DFT results

| crystal | symmetry | theory | remark | formation energy from the elements [eV per atom] |
|---|---|---|---|---|
| In₂Al₂As₃P | No. 1 | PBEsol+D3(BJ) | doubtful: it includes the strain energy of another functional's geometry | -0.27 |